At the LAK level, YNbGa in P4/nmm (remark: doubtful: it includes the strain energy of another functional's geometry) shows a formation energy of -0.47 eV/atom. At the GGA-PBEsol level, orthorhombic Ga5BSb6 in Pmm2, orthorhombic shows a formation energy of 0.02 eV/atom.